Computed values

Compound, Space group, Case, lab value, Theory, Remark, Result
fcc cobalt(111) slab, -, -, -, DFT (r2SCAN), -, adsorption energy of H2O by r2SCAN -0.38 eV
NiRu3IrPt2, "Pnma, #62", -, -, DFT (r2SCAN), -, shear modulus 121 GPa; Young's modulus 319 GPa
Y2MgGeO6, "Pmc2_1, #26", -, -, DFT (r2SCAN), -, magnetic moment 0.0 μB/atom
Ba2MoO5(010) slab, "Pna2_1, #33", against: GaAs, -, "band alignment (HSE06, as a correction to r²SCAN+U)", about 1.0 eV less on a face of like energy, barrier for electrons from GaAs by HSE06 3.33 eV
CaCr6Te13O36, "P3, #143", -, -, hybrid DFT (HSE06), -, computed band gap 3.9 eV
hulsite (Fe3O2(BO3)), -, -, -, r²SCAN+U, -, formation energy -1.9 eV/atom
WZ aluminum arsenide, -, -, "AlAs (F-43m): cohesive energy = 178 kcal/mol; AlAs (zincblende, F-43m): density = 3.76 g/cm³ (calculated from lattice parameter)", r²SCAN+rVV10, -, density 3.72 g/cm³; energy above competing phases 6 meV/atom; cohesive energy 4.00 eV/atom
CaMn3GaAl7Te16, "P1, #1", -, -, DFT (r2SCAN), -, volume 33 Å³/atom
Ba2SrTeO6, "I4/m, #87", -, -, r²SCAN+rVV10, -, magnetic moment 0.0 μB/atom
ZrTa8S, P4/nmm, -, -, DFT (r2SCAN), -, density 14.26 g/cm³; energy above competing phases 67 meV/atom; cohesive energy 7.54 eV/atom; states at Fermi level 1.07 per eV per atom
GaAlAs2, "P6_3mc, #186", -, -, r²SCAN+rVV10, -, mean surface energy of the equilibrium shape 0.95 J/m²; flatness of the equilibrium shape 1
RbLiO2, C2/m, -, -, DFT (r2SCAN), -, density 3.65 g/cm³; cohesive energy 3.36 eV/atom
Ca9La2O12, P-3m1, (01-12) surface, -, DFT (r2SCAN), -, surface energy 1.1 J/m2
Zn2Be8Se7S3, "P1, #1", -, -, "r²SCAN+rVV10, without spin-orbit coupling, over all directions", -, electron effective mass 0.51 m_e
Au4Al3(112) slab, "I4/mmm, #139", -, -, DFT (r2SCAN), -, surface energy 0.7 J/m2
K3BiO3(210) slab, "I-43m, #217", -, -, DFT (r2SCAN), -, surface energy 0.3 J/m2